First-principles data

Formula & Symmetry & Method & Remark & Top optical phonon [cm-1] \\
\hline
CaAuAg & Imma & MACE-MPA-0 (machine-learned potential) & without LO-TO splitting & 168 \\